DFT results

Calculations on In<sub>3</sub>CrF<sub>6</sub> (space group R-3) with r2SCAN+U yield a ρ of 5.15 g/cm^3 and an energy above the lowest-energy combination of other phases of 20 meV/atom.
With r2SCAN, we obtain for FeGaSi (space group Fddd) a ρ of 6.40 g/cm^3, an energy above the lowest-energy combination of other phases of 146 meV/atom, a cohesive energy (E<sub>coh</sub>) of 4.11 eV atom⁻¹ and a Fermi-level density of states of 0.46 per eV per atom.
Calculations on GeSe (space group Cmcm) with r2SCAN+rVV10 yield a ρ of 5.54 g/cm^3, an energy above the lowest-energy combination of other phases of 79 meV/atom and a cohesive energy (E<sub>coh</sub>) of 3.54 eV atom⁻¹. In experiments on GeSe (Pnma), the density is 5.6 g/cm³ and the cohesive energy is 642 kJ/mol (heats of formation).
Calculations on Cd3TeSe2 (space group Cc) with r2SCAN+rVV10 yield a ρ of 5.68 g/cm^3, an energy above the lowest-energy combination of other phases of 7 meV/atom and a cohesive energy (E<sub>coh</sub>) of 2.63 eV atom⁻¹.
With r2SCAN, we obtain for Ti<sub>4</sub>MoN<sub>4</sub> (space group I4/m) a ρ of 6.10 g/cm^3, an energy above the lowest-energy combination of other phases of 98 meV/atom, a cohesive energy (E<sub>coh</sub>) of 6.46 eV atom⁻¹ and a Fermi-level density of states of 0.29 per eV per atom.
Calculations on Y3Ir4Ge13 (space group Pm-3n) with r2SCAN yield a ρ of 9.06 g/cm^3, an energy above the lowest-energy combination of other phases of 56 meV/atom, a cohesive energy (E<sub>coh</sub>) of 5.07 eV atom⁻¹ and a Fermi-level density of states of 0.34 per eV per atom.
Calculations on NaCl-type ZrAs with r2SCAN yield a ρ of 6.78 g/cm^3, an energy above the lowest-energy combination of other phases of 65 meV/atom, a cohesive energy (E<sub>coh</sub>) of 5.55 eV atom⁻¹ and a Fermi-level density of states of 0.50 per eV per atom.
With r2SCAN, we obtain for TiMoN2 (space group Pmmn) a ρ of 7.39 g/cm^3, an energy above the lowest-energy combination of other phases of 51 meV/atom, a cohesive energy (E<sub>coh</sub>) of 6.17 eV atom⁻¹ and a Fermi-level density of states of 0.17 per eV per atom.
Calculations on Hf<sub>3</sub>Se<sub>4</sub> (space group P6<sub>3</sub>/m) with r2SCAN yield a ρ of 8.30 g/cm^3, an energy above the lowest-energy combination of other phases of 43 meV/atom, a cohesive energy (E<sub>coh</sub>) of 5.55 eV atom⁻¹ and a Fermi-level density of states of 0.20 per eV per atom.
With r2SCAN, we obtain for PdIrO4 (space group P2/m) a ρ of 9.41 g/cm^3, an energy above the lowest-energy combination of other phases of -20 meV/atom, a cohesive energy (E<sub>coh</sub>) of 4.48 eV atom⁻¹ and a Fermi-level density of states of 0.18 per eV per atom.
With r2SCAN, we obtain for MgNiSnO<sub>4</sub> (space group P4<sub>1</sub>22) a ρ of 5.52 g/cm^3, an energy above the lowest-energy combination of other phases of 10 meV/atom and a cohesive energy (E<sub>coh</sub>) of 4.98 eV atom⁻¹.
With r2SCAN, we obtain for Ti2CuSb3 (space group P-4m2) a ρ of 7.35 g/cm^3, an energy above the lowest-energy combination of other phases of 71 meV/atom, a cohesive energy (E<sub>coh</sub>) of 3.81 eV atom⁻¹ and a Fermi-level density of states of 0.61 per eV per atom.